{"compound": "hydroxylated α-cristobalite SiO2(101) (single silanols, 4.9 OH/nm²)", "system": "band of the O-H stretch of hydrogen-bonded OH bonded to Si (mixed with the O-H stretch of weakly hydrogen-bonded OH bonded to Hf and Si; the higher in wavenumber of 2 such; one mode per cell) at the reacting site after the step O-HfCl3* + glycol → O-HfCl2(OCH2CH2OH)* + HCl (earlier: HfCl4 binds at O-H and loses Cl as HCl), 1.6 nm² cell", "method": "r2SCAN+rVV10", "remark": "the product may have lower forms", "average interatomic distance in the bonds that stretch [Å]": 0.968, "longitudinal Cartesian force constant between the bonded atoms [eV/Å²]": 46.1, "band composition (share of the assigned motion) [%]": 77, "H···Cl hydrogen bond distance [Å]": 2.26}